Simulation summary

1. ZrNb₅C₅ in C2/m, (010) surface plane: r²SCAN (remark: on (010), next to Nb) activation barrier Ea for NH₃(ads) dissociation calculated with the r2SCAN functional 1.08 eV, dissociative adsorption barrier of gas-phase NH₃ (r2SCAN) 0.11 eV, r2SCAN energy of NH₃ fragments coadsorbed on neighboring sites -1.62 eV, ETS for NH₃ dissociation in r2SCAN 0.114 eV
2. Er5GeS4 in I4/m, (310) surface: r²SCAN (remark: on (310), N next to Er, H to Er and Ge) activation barrier Ea for NH₃(ads) dissociation calculated with the r2SCAN functional 1.05 eV, dissociative adsorption barrier of gas-phase NH₃ (r2SCAN) 0.10 eV, r2SCAN energy of NH₃ fragments coadsorbed on neighboring sites -0.44 eV, ETS for NH₃ dissociation in r2SCAN 0.096 eV
3. LaBi2 in Cmcm, (021) surface: r²SCAN (remark: on (021), N next to La, H to Bi and La) activation barrier Ea for NH₃(ads) dissociation calculated with the r2SCAN functional 1.74 eV, dissociative adsorption barrier of gas-phase NH₃ (r2SCAN) 0.88 eV, ETS for NH₃ dissociation in r2SCAN 0.883 eV
4. Ni2TiGe in Fm-3m, (110) surface: r²SCAN (remark: on (110), next to Ti) activation barrier Ea for NH₃(ads) dissociation calculated with the r2SCAN functional 0.82 eV, ETS for NH₃ dissociation in r2SCAN -0.517 eV
5. Y₈C₅ in C2/m, (20-1) surface plane: r²SCAN (remark: on (20−1), next to Y) activation barrier Ea for NH₃(ads) dissociation calculated with the r2SCAN functional 0.34 eV, r2SCAN energy of NH₃ fragments coadsorbed on neighboring sites -3.32 eV, ETS for NH₃ dissociation in r2SCAN -0.604 eV
6. CrB-type NiB, (111) surface plane: r²SCAN (remark: on (111), N next to B, H to Ni) activation barrier Ea for NH₃(ads) dissociation calculated with the r2SCAN functional 1.08 eV, dissociative adsorption barrier of gas-phase NH₃ (r2SCAN) 0.18 eV, ETS for NH₃ dissociation in r2SCAN 0.185 eV
7. gersdorffite-P213 (NiAsS), (100) surface plane: r²SCAN (remark: on (100), N next to Ni, H to As) activation barrier Ea for NH₃(ads) dissociation calculated with the r2SCAN functional 1.59 eV, dissociative adsorption barrier of gas-phase NH₃ (r2SCAN) 0.93 eV, r2SCAN energy of NH₃ fragments coadsorbed on neighboring sites 0.86 eV, ETS for NH₃ dissociation in r2SCAN 0.934 eV
8. Y₃Al in Pm-3m, (111) surface plane: r²SCAN (remark: on (111), next to Y) activation barrier Ea for NH₃(ads) dissociation calculated with the r2SCAN functional 0.70 eV, ETS for NH₃ dissociation in r2SCAN -0.21 eV, r2SCAN energy of NH₃ fragments coadsorbed on neighboring sites -2.95 eV
9. CoAsP in P2₁/c, (100) surface plane: r²SCAN (remark: on (100), N next to As, H to Co) activation barrier Ea for NH₃(ads) dissociation calculated with the r2SCAN functional 1.50 eV, dissociative adsorption barrier of gas-phase NH₃ (r2SCAN) 0.67 eV, r2SCAN energy of NH₃ fragments coadsorbed on neighboring sites 0.08 eV, ETS for NH₃ dissociation in r2SCAN 0.668 eV
10. Ni₂Se in Cmcm, (010) surface plane: r²SCAN (remark: on (010), nearest to Se) activation barrier Ea for NH₃(ads) dissociation calculated with the r2SCAN functional 3.27 eV, dissociative adsorption barrier of gas-phase NH₃ (r2SCAN) 3.17 eV, ETS for NH₃ dissociation in r2SCAN 3.17 eV
11. GdHg in Pm-3m, (110) surface plane: r²SCAN (remark: on (110), next to Gd) activation barrier Ea for NH₃(ads) dissociation calculated with the r2SCAN functional 1.09 eV, dissociative adsorption barrier of gas-phase NH₃ (r2SCAN) 0.17 eV, r2SCAN energy of NH₃ fragments coadsorbed on neighboring sites -2.20 eV, ETS for NH₃ dissociation in r2SCAN 0.17 eV
12. Hg₄In₅Se in R-3m, (10-2) surface plane: r²SCAN (remark: on (10−2), nearest to Hg and In) activation barrier Ea for NH₃(ads) dissociation calculated with the r2SCAN functional 2.12 eV, dissociative adsorption barrier of gas-phase NH₃ (r2SCAN) 1.61 eV, ETS for NH₃ dissociation in r2SCAN 1.609 eV
13. Ti5CN4 in R-3m, (10-110) surface: r²SCAN (remark: on (1 0 −1 10), N next to Ti, H to N and Ti) activation barrier Ea for NH₃(ads) dissociation calculated with the r2SCAN functional 0.96 eV, dissociative adsorption barrier of gas-phase NH₃ (r2SCAN) 0.26 eV, ETS for NH₃ dissociation in r2SCAN 0.265 eV
14. Ca₂LaCd₃ in Cmmm, (010) surface plane: r²SCAN (remark: on (010), N next to Ca, H to Ca and Cd) activation barrier Ea for NH₃(ads) dissociation calculated with the r2SCAN functional 1.08 eV, dissociative adsorption barrier of gas-phase NH₃ (r2SCAN) 0.32 eV, r2SCAN energy of NH₃ fragments coadsorbed on neighboring sites -1.00 eV, ETS for NH₃ dissociation in r2SCAN 0.317 eV
15. Fe₂Co₁₃ in P-1, (-113) surface plane: r²SCAN (remark: on (−113), nearest to Co) activation barrier Ea for NH₃(ads) dissociation calculated with the r2SCAN functional 1.09 eV, dissociative adsorption barrier of gas-phase NH₃ (r2SCAN) 0.13 eV, ETS for NH₃ dissociation in r2SCAN 0.126 eV
16. Sc2InTe in P63/mmc, (10-10) surface: r²SCAN (remark: on (10−10), next to Sc) activation barrier Ea for NH₃(ads) dissociation calculated with the r2SCAN functional 0.99 eV, ETS for NH₃ dissociation in r2SCAN -0.15 eV
17. Hf₄BN₂ in Cmcm, (130) surface plane: r²SCAN (remark: on (130), N next to Hf, H to B and Hf) activation barrier Ea for NH₃(ads) dissociation calculated with the r2SCAN functional 0.53 eV, r2SCAN energy of NH₃ fragments coadsorbed on neighboring sites -2.34 eV, ETS for NH₃ dissociation in r2SCAN -0.575 eV
18. LaGe in Pnma, (001) surface plane: r²SCAN (remark: on (001), N next to La, H to Ge and La) activation barrier Ea for NH₃(ads) dissociation calculated with the r2SCAN functional 0.60 eV
19. Heusler Ni₂ZrGa in Fm-3m, (110) surface plane: r²SCAN (remark: on (110), N next to Zr, H to Ni and Zr) activation barrier Ea for NH₃(ads) dissociation calculated with the r2SCAN functional 0.83 eV, r2SCAN energy of NH₃ fragments coadsorbed on neighboring sites -2.20 eV, ETS for NH₃ dissociation in r2SCAN -0.419 eV
20. Heusler Ni₂NbAl, (110) surface plane: r²SCAN (remark: on (110), N next to Nb, H to Nb and Ni) activation barrier Ea for NH₃(ads) dissociation calculated with the r2SCAN functional 0.92 eV, r2SCAN energy of NH₃ fragments coadsorbed on neighboring sites -1.80 eV, ETS for NH₃ dissociation in r2SCAN -0.406 eV
21. HfTi₂P in Cmcm, (130) surface plane: r²SCAN (remark: on (130), N next to Hf and Ti, H to Hf) activation barrier Ea for NH₃(ads) dissociation calculated with the r2SCAN functional 0.55 eV, ETS for NH₃ dissociation in r2SCAN -0.672 eV
22. Zr₂CdIn in Cmmm, (021) surface plane: r²SCAN (remark: on (021), next to Zr) activation barrier Ea for NH₃(ads) dissociation calculated with the r2SCAN functional 0.79 eV, r2SCAN energy of NH₃ fragments coadsorbed on neighboring sites -2.43 eV, ETS for NH₃ dissociation in r2SCAN -0.283 eV
23. La3AsS3 in P213, (100) surface: r²SCAN (remark: on (100), N next to La, H to As and La) activation barrier Ea for NH₃(ads) dissociation calculated with the r2SCAN functional 0.55 eV, ETS for NH₃ dissociation in r2SCAN -0.342 eV
24. Li2CaAg in Pnna, (101) surface: r²SCAN (remark: on (101), N next to Ca and Li, H to Ag and Ca) activation barrier Ea for NH₃(ads) dissociation calculated with the r2SCAN functional 1.04 eV, dissociative adsorption barrier of gas-phase NH₃ (r2SCAN) 0.20 eV, ETS for NH₃ dissociation in r2SCAN 0.204 eV
25. Li₆Ca₃Sn₅ in Immm, (001) surface plane: r²SCAN (remark: on (001), N next to Ca, H to Ca and Sn) activation barrier Ea for NH₃(ads) dissociation calculated with the r2SCAN functional 1.03 eV, dissociative adsorption barrier of gas-phase NH₃ (r2SCAN) 0.21 eV, ETS for NH₃ dissociation in r2SCAN 0.206 eV
26. Hf4ZrN5 in I4/m, (001) surface: r²SCAN (remark: on (001), N next to Hf, H to Hf and N) activation barrier Ea for NH₃(ads) dissociation calculated with the r2SCAN functional 0.95 eV, ETS for NH₃ dissociation in r2SCAN -0.076 eV
27. LiCa₄Ag₃ in Pmm2, (001) surface plane: r²SCAN (remark: on the first side of (001), next to Ca and Li) activation barrier Ea for NH₃(ads) dissociation calculated with the r2SCAN functional 1.01 eV, dissociative adsorption barrier of gas-phase NH₃ (r2SCAN) 0.25 eV, r2SCAN energy of NH₃ fragments coadsorbed on neighboring sites -2.17 eV, ETS for NH₃ dissociation in r2SCAN 0.246 eV
28. La4Sb3S in P2/c, (10-1) surface: r²SCAN (remark: on (10−1), N next to La, H to La and Sb) activation barrier Ea for NH₃(ads) dissociation calculated with the r2SCAN functional 1.48 eV, dissociative adsorption barrier of gas-phase NH₃ (r2SCAN) 0.62 eV, r2SCAN energy of NH₃ fragments coadsorbed on neighboring sites 0.43 eV, ETS for NH₃ dissociation in r2SCAN 0.62 eV
29. SrCu2Ga in R-3m, (0001) surface: r²SCAN (remark: on the Sr side of (0001), next to Sr) activation barrier Ea for NH₃(ads) dissociation calculated with the r2SCAN functional 0.89 eV, dissociative adsorption barrier of gas-phase NH₃ (r2SCAN) 0.25 eV, r2SCAN energy of NH₃ fragments coadsorbed on neighboring sites -2.00 eV, ETS for NH₃ dissociation in r2SCAN 0.251 eV
30. cubic perovskite SrMnO₃, (211) surface plane: r²SCAN (remark: on (211), N next to Mn and Sr, H to Mn and O) activation barrier Ea for NH₃(ads) dissociation calculated with the r2SCAN functional 0.55 eV, ETS for NH₃ dissociation in r2SCAN -0.251 eV
31. PrCoC₂ in Cc, (010) surface plane: r²SCAN (remark: on (010), nearest to Co) activation barrier Ea for NH₃(ads) dissociation calculated with the r2SCAN functional 0.42 eV, r2SCAN energy of NH₃ fragments coadsorbed on neighboring sites -1.34 eV, ETS for NH₃ dissociation in r2SCAN -0.385 eV
32. Mo₁₂NiSi₃ in Pmmm, (212) surface plane: r²SCAN (remark: on (212), N next to Mo and Ni, H to Ni) activation barrier Ea for NH₃(ads) dissociation calculated with the r2SCAN functional 0.75 eV, ETS for NH₃ dissociation in r2SCAN -0.637 eV